{"formula": "bare Pt(111)", "case": "surface Pt atom (bonded to 9 Pt, and to C of the adsorbate; 0.2 Å above the adsorbate-free surface's top heavy atom) beside the adsorbed product of the step AlMe2(OiPr) → AlMe(OiPr)* + Me*, coverage 0.94 per nm²", "xc": "RPBE ΔSCF on r²SCAN+rVV10 geometries", "remark": "its lab check passed, but had no case like this; the program warned about the relaxation's electronic state; the product may have lower forms", "Pt 4f7/2 binding energy (referenced to the Fermi level, calibrated to one measured line) [eV]": 71.42, "platinum 4f7/2 core-electron binding energy shift (ΔCEBE) from the same level in the substrate [eV]": 0.35}